{"formula": "trigonal TiWS3Se", "sg": "P3m1", "xc": "rev-vdW-DF2", "density [g/cm³]": 5.902, "mean distance to the nearest neighbour [Å]": 2.443, "lattice constant a [Å]": 3.272, "lattice constant c [Å]": 24.70, "mean distance from the W site to its 6 nearest neighbours [Å]": 2.463}